* the reaction Al(C2H5)2(Cp)* → Al(C2H5)(Cp)* + C2H5* on Al-terminated γ-TiAl(110): optB88-vdW//rev-vdW-DF2 (remark: the same calculation in rev-vdW-DF2 missed its lab check; no saddle was found on the path) proposed-path barrier height above the adsorbed initial state 0.01 eV, E_max(proposed path) − E(gas-phase reactant) -1.18 eV